Computed values

formula; symmetry; case; method; result; measured
thorium nitride fluoride (ThNF); R-3m; -; the Bethe-Salpeter equation (on r2SCAN's bands); "S1 exciton binding energy (BSE) 0.521 eV; singlet–triplet energy gap ΔEST 49.5 meV"; -
Si3O4F4; I-42d; -; the Bethe-Salpeter equation (on r2SCAN's bands); "S1 exciton binding energy (BSE) 3.358 eV; splitting between the lowest singlet and the lowest bright exciton 1599 meV; E(first non-dark singlet) − E(S1) 433 meV; total oscillator strength of the lowest bright exciton 0.22 per nm³; oscillator strength of the first bright exciton along its strongest polarization direction 0.3 per nm³; singlet–triplet energy gap ΔEST 293.7 meV"; -
aurous chloride (AuCl); Ibam; gap: HSE06; the Bethe-Salpeter equation (on r2SCAN's bands); "S1 exciton binding energy (BSE) 0.370 eV; singlet–triplet energy gap ΔEST 327.1 meV"; -
TiO2(B); C2/m; -; the Bethe-Salpeter equation (on r2SCAN's bands); "S1 exciton binding energy (BSE) 0.728 eV; splitting between the lowest singlet and the lowest bright exciton 8 meV; E(first non-dark singlet) − E(S1) 8 meV; total oscillator strength of the lowest bright exciton 0.43 per nm³; oscillator strength of the first bright exciton along its strongest polarization direction 1.3 per nm³; singlet–triplet energy gap ΔEST 38.5 meV"; TiO2 (rutile, P42/mnm): exciton binding energy 4 meV, or 0.004 eV (1.6 K, approximate, 1s exciton peak below main edge, wavelength-modulated optical absorption)
BaBe(BF4)F3; P2_1; -; the Bethe-Salpeter equation (on r2SCAN's bands); "S1 exciton binding energy (BSE) 1.879 eV; splitting between the lowest singlet and the lowest bright exciton 0.000 meV; total oscillator strength of the lowest bright exciton 0.23 per nm³; oscillator strength of the first bright exciton along its strongest polarization direction 0.7 per nm³; singlet–triplet energy gap ΔEST 156.0 meV"; -
B2C; P4/mbm; -; the Bethe-Salpeter equation (on r2SCAN's bands); "S1 exciton binding energy (BSE) 0.227 eV; splitting between the lowest singlet and the lowest bright exciton 12 meV; E(first non-dark singlet) − E(S1) 12 meV; total oscillator strength of the lowest bright exciton 0.27 per nm³; oscillator strength of the first bright exciton along its strongest polarization direction 0.8 per nm³"; -
hexagonal lanthanum sesquioxide; P-3m1; gap: HSE06; the Bethe-Salpeter equation (on r2SCAN's bands); "S1 exciton binding energy (BSE) 0.597 eV; splitting between the lowest singlet and the lowest bright exciton 69 meV; total oscillator strength of the lowest bright exciton 0.34 per nm³; oscillator strength of the first bright exciton along its strongest polarization direction 1.0 per nm³; singlet–triplet energy gap ΔEST 144.2 meV"; -
beryllium carbonate (BeCO3); Pma2; gap: G0W0; the Bethe-Salpeter equation (on r2SCAN's bands); "S1 exciton binding energy (BSE) 3.472 eV; splitting between the lowest singlet and the lowest bright exciton 1800 meV; total oscillator strength of the lowest bright exciton 7.38 per nm³; oscillator strength of the first bright exciton along its strongest polarization direction 22.1 per nm³; singlet–triplet energy gap ΔEST 440.7 meV"; -
Na2ZrF6; P-31m; -; the Bethe-Salpeter equation (on r2SCAN's bands); "S1 exciton binding energy (BSE) 3.874 eV; splitting between the lowest singlet and the lowest bright exciton 530 meV; total oscillator strength of the lowest bright exciton 0.20 per nm³; oscillator strength of the first bright exciton along its strongest polarization direction 0.3 per nm³; singlet–triplet energy gap ΔEST 303.4 meV"; -
lithium calcium orthosilicate (Li2CaSiO4); I-42m; gap: HSE06; the Bethe-Salpeter equation (on r2SCAN's bands); "S1 exciton binding energy (BSE) 1.106 eV; splitting between the lowest singlet and the lowest bright exciton 119 meV; total oscillator strength of the lowest bright exciton 1.07 per nm³; oscillator strength of the first bright exciton along its strongest polarization direction 1.6 per nm³; singlet–triplet energy gap ΔEST 252.2 meV"; -
α-anhydrous magnesium sulfate; -; -; the Bethe-Salpeter equation (on r2SCAN's bands); "S1 exciton binding energy (BSE) 1.131 eV; singlet–triplet energy gap ΔEST 430.4 meV"; -
aluminium orthophosphate (AlPO4); C2; -; the Bethe-Salpeter equation (on r2SCAN's bands); "S1 exciton binding energy (BSE) 1.874 eV; E(first non-dark singlet) − E(S1) 607 meV; singlet–triplet energy gap ΔEST 121.8 meV"; -
Hf2TiO6; P2_1/c; -; the Bethe-Salpeter equation (on r2SCAN's bands); "S1 exciton binding energy (BSE) 0.864 eV; splitting between the lowest singlet and the lowest bright exciton 252 meV; E(first non-dark singlet) − E(S1) 40 meV; total oscillator strength of the lowest bright exciton 0.35 per nm³; oscillator strength of the first bright exciton along its strongest polarization direction 1.1 per nm³; singlet–triplet energy gap ΔEST 52.7 meV"; -
Rb2AgTaS4; Fddd; -; the Bethe-Salpeter equation (on r2SCAN's bands); "S1 exciton binding energy (BSE) 1.092 eV; E(first non-dark singlet) − E(S1) 0.000 meV; singlet–triplet energy gap ΔEST 240.6 meV"; -
dilithium carbonate (Li2CO3); C222_1; -; the Bethe-Salpeter equation (on r2SCAN's bands); "S1 exciton binding energy (BSE) 3.818 eV; splitting between the lowest singlet and the lowest bright exciton 1673 meV; total oscillator strength of the lowest bright exciton 0.12 per nm³; oscillator strength of the first bright exciton along its strongest polarization direction 0.4 per nm³; singlet–triplet energy gap ΔEST 287.9 meV"; -
Li2ZnB2O5; P2_1; -; the Bethe-Salpeter equation (on r2SCAN's bands); "S1 exciton binding energy (BSE) 0.734 eV; E(first non-dark singlet) − E(S1) 0.000 meV; singlet–triplet energy gap ΔEST 309.7 meV"; -
Na4Ag3Cl7; R-3m; gap: HSE06; the Bethe-Salpeter equation (on r2SCAN's bands); "S1 exciton binding energy (BSE) 0.511 eV; E(first non-dark singlet) − E(S1) 448 meV; singlet–triplet energy gap ΔEST 42.3 meV"; -
Li47N11Te7; Cm; gap: HSE06; the Bethe-Salpeter equation (on r2SCAN's bands); "S1 exciton binding energy (BSE) 0.281 eV; splitting between the lowest singlet and the lowest bright exciton 162 meV; E(first non-dark singlet) − E(S1) 162 meV; total oscillator strength of the lowest bright exciton 0.15 per nm³; oscillator strength of the first bright exciton along its strongest polarization direction 0.5 per nm³; singlet–triplet energy gap ΔEST 14.7 meV"; -
ordered SrSe0.5S0.5; R-3m; -; the Bethe-Salpeter equation (on r2SCAN's bands); "S1 exciton binding energy (BSE) 0.302 eV; splitting between the lowest singlet and the lowest bright exciton 9 meV; E(first non-dark singlet) − E(S1) 9 meV; total oscillator strength of the lowest bright exciton 1.29 per nm³; oscillator strength of the first bright exciton along its strongest polarization direction 1.9 per nm³"; -
Ag2TiBr6; R-3; gap: HSE06; the Bethe-Salpeter equation (on r2SCAN's bands); "S1 exciton binding energy (BSE) 0.585 eV; splitting between the lowest singlet and the lowest bright exciton 184 meV; E(first non-dark singlet) − E(S1) 184 meV; total oscillator strength of the lowest bright exciton 1.57 per nm³; oscillator strength of the first bright exciton along its strongest polarization direction 2.4 per nm³; singlet–triplet energy gap ΔEST 95.5 meV"; -
K2MgCdBr6; Pmn2_1; -; the Bethe-Salpeter equation (on r2SCAN's bands); "S1 exciton binding energy (BSE) 0.782 eV; splitting between the lowest singlet and the lowest bright exciton 0.000 meV; E(first non-dark singlet) − E(S1) 0.000 meV; total oscillator strength of the lowest bright exciton 0.31 per nm³; oscillator strength of the first bright exciton along its strongest polarization direction 0.9 per nm³; singlet–triplet energy gap ΔEST 289.5 meV"; -
Rb2PbThF8; Pm; gap: HSE06; the Bethe-Salpeter equation (on r2SCAN's bands); "S1 exciton binding energy (BSE) 1.541 eV; splitting between the lowest singlet and the lowest bright exciton 0.000 meV; total oscillator strength of the lowest bright exciton 2.06 per nm³; oscillator strength of the first bright exciton along its strongest polarization direction 6.2 per nm³; singlet–triplet energy gap ΔEST 706.4 meV"; -
ordered Cs0.2Li0.8Cl; P-4m2; gap: HSE06; the Bethe-Salpeter equation (on r2SCAN's bands); "S1 exciton binding energy (BSE) 1.139 eV; splitting between the lowest singlet and the lowest bright exciton 197 meV; singlet–triplet energy gap ΔEST 69.3 meV"; -
elpasolite Cs2NaBiF6; -; gap: HSE06; the Bethe-Salpeter equation (on r2SCAN's bands); "S1 exciton binding energy (BSE) 2.116 eV; splitting between the lowest singlet and the lowest bright exciton 0.000 meV; total oscillator strength of the lowest bright exciton 4.10 per nm³; oscillator strength of the first bright exciton along its strongest polarization direction 4.1 per nm³; singlet–triplet energy gap ΔEST 1132.6 meV"; -
NaBeP; P4/nmm; gap: HSE06; the Bethe-Salpeter equation (on r2SCAN's bands); "S1 exciton binding energy (BSE) 0.185 eV; E(first non-dark singlet) − E(S1) 78 meV; singlet–triplet energy gap ΔEST 20.4 meV"; -
NaLa3ZnO6; R-3c; -; the Bethe-Salpeter equation (on r2SCAN's bands); "S1 exciton binding energy (BSE) 0.606 eV; splitting between the lowest singlet and the lowest bright exciton 236 meV; E(first non-dark singlet) − E(S1) 96 meV; total oscillator strength of the lowest bright exciton 0.54 per nm³; oscillator strength of the first bright exciton along its strongest polarization direction 0.8 per nm³; singlet–triplet energy gap ΔEST 19.9 meV"; -
barium fluosilicate (BaSiF6); R-3; gap: HSE06; the Bethe-Salpeter equation (on r2SCAN's bands); "S1 exciton binding energy (BSE) 1.581 eV; splitting between the lowest singlet and the lowest bright exciton 450 meV; total oscillator strength of the lowest bright exciton 3.93 per nm³; oscillator strength of the first bright exciton along its strongest polarization direction 5.9 per nm³; singlet–triplet energy gap ΔEST 245.1 meV"; -
TlMgPS4; I222; gap: HSE06; the Bethe-Salpeter equation (on r2SCAN's bands); "S1 exciton binding energy (BSE) 0.724 eV; splitting between the lowest singlet and the lowest bright exciton 422 meV; total oscillator strength of the lowest bright exciton 0.49 per nm³; oscillator strength of the first bright exciton along its strongest polarization direction 1.5 per nm³; singlet–triplet energy gap ΔEST 285.5 meV"; -
cesium nonachlorodibismuthate (Cs3Bi2Cl9); R-3m; gap: HSE06; the Bethe-Salpeter equation (on r2SCAN's bands); "S1 exciton binding energy (BSE) 0.734 eV; splitting between the lowest singlet and the lowest bright exciton 0.000 meV; total oscillator strength of the lowest bright exciton 0.96 per nm³; oscillator strength of the first bright exciton along its strongest polarization direction 2.9 per nm³; singlet–triplet energy gap ΔEST 628.4 meV"; -
Li2TaSbO6; R3; gap: HSE06; the Bethe-Salpeter equation (on r2SCAN's bands); "S1 exciton binding energy (BSE) 0.771 eV; splitting between the lowest singlet and the lowest bright exciton 275 meV; total oscillator strength of the lowest bright exciton 0.65 per nm³; oscillator strength of the first bright exciton along its strongest polarization direction 1.9 per nm³; singlet–triplet energy gap ΔEST 124.0 meV"; -
MgZrF6; Fm-3m; -; the Bethe-Salpeter equation (on r2SCAN's bands); "S1 exciton binding energy (BSE) 3.702 eV; E(first non-dark singlet) − E(S1) 828 meV; singlet–triplet energy gap ΔEST 317.1 meV"; -
pure-silica chabazite (silicon(IV) oxide); -; -; the Bethe-Salpeter equation (on r2SCAN's bands); "S1 exciton binding energy (BSE) 2.053 eV; E(first non-dark singlet) − E(S1) 667 meV; singlet–triplet energy gap ΔEST 186.3 meV"; SiO2 (α-quartz, P3121): exciton binding energy 0.6 eV (single crystal, approximate, absorption edge minus first exciton peak)